DFT results

hexagonal CoCu(11-20) slab (No. 187), film 7.5 angstroms in thickness by PBEsol -> E$_{vac}$ − E$_{F}$ 4.2 eV
rhombohedral AlAsInSb (No. 160), phosphorus substitutional on arsenic (P$_{\mathrm{As}}$), 1 in every 7 substituted by PBEsol -> DOS near E$_{F}$ (about ±0.4 eV) 0.072 states/eV per atom
chalcopyrite AgGaS2 (I-42d), (110) surface, 6.1 Å film by vdW-DF -> conduction band minimum below the vacuum level 4.0 eV
Fe3CoNi2 (P4/mmm), Ru substituting for Fe (next to 4 Fe and 8 Ni), under +1% of biaxial strain in the (001) plane, 16.7% Ru by PBE -> DOS near E$_{F}$ (about ±0.4 eV) 1.184 states/eV per atom, spin polarization near the Fermi level -23.78 %, total magnetic moment per cell 18.75 μB, maximum site-projected spin moment 2.648 μB
ScGa2AlO6 (R3) by MACE-MPA-0 (machine-learned potential) -> G$_{H}$ 85.08 GPa, Young's modulus (Voigt–Reuss–Hill average) 222.3 GPa, elastic constant C$_{11}$ 336.0 GPa, elastic constant C$_{12}$ 155.5 GPa, elastic constant C$_{13}$ 113.0 GPa, elastic constant C$_{33}$ 296.0 GPa
α-plumbous oxide (No. 129), freestanding sheet, 3L by PBE0@PBE -> conduction band minimum below the vacuum level 2.1 eV
Ge3Si11 (R3m), neutral Si vacancy (site 9 of 11), 42-atom cell by PBEsol -> mean outward relaxation of the nearest neighbours around the defect -0.561 angstrom, maximum atomic displacement in the host lattice 1.896 angstrom
monoclinic GeLiO$_{5}$Ta (No. 15) by PBE0@PBE -> calculated max. energy gap near E$_{F}$ 6.495 eV, calculated E$_{LUMO}$ − E$_{HOMO}$ 6.495 eV
HfTiTe10 (Amm2), sheet, 2 layers by PBE (remark: doubtful) -> E$_{vac}$ − E$_{F}$ 3.8 eV
trigonal Mo$_{2}$S$_{3}$Te (No. 156), neutral molybdenum self-interstitial (Mo$_{\mathrm{i}}$), cell size N$_{atoms}$ = 24 by rev-vdW-DF2 (remark: doubtful: the cells may differ in a second way, such as a distortion that only some of them made, so their differences needn't come from the stated change) -> total magnetic moment per cell 0.223 μB, maximum site-projected spin moment 0.087 μB
rhombohedral GeSi$_{4}$ (No. 160), neutral silicon self-interstitial (Si$_{\mathrm{i}}$), supercell size: 30 atoms, chemical potential limit: Ge-rich by r2SCAN (remark: doubtful: it includes the strain energy of another functional's geometry) -> ΔE$_{f}$ 4.2 eV
Ge3N4 (I-43d) by PBE+D2 (remark: doubtful: it includes the strain energy of another functional's geometry) -> formation energy per atom -0.1 eV atom⁻¹; vs measured: Ge3N4 (phase not stated): formation enthalpy = -61.9 kJ/mol (298 K)
tetragonal HfN$_{2}$Sc (No. 123) by WC -> DOS near E$_{F}$ (about ±0.4 eV) 0.210 states/eV per atom
monoclinic CCl$_{4}$OSc$_{4}$ (No. 10), freestanding sheet, 2L by PBE+D3(BJ) -> mean distance to the closest neighbouring atom 2.384 angstrom, thickness d from the bottommost to the topmost atom 14.58 angstrom, average interlayer distance d 8.807 angstrom
tetragonal BiLa$_{4}$Sb (No. 107) by PBEsol -> DOS near E$_{F}$ (about ±0.4 eV) 1.206 states/eV per atom
rhombohedral In$_{2}$SeTe (No. 160), freestanding sheet, 2L by PBE+D3(BJ) (remark: doubtful) -> VBM depth below vacuum 5.6 eV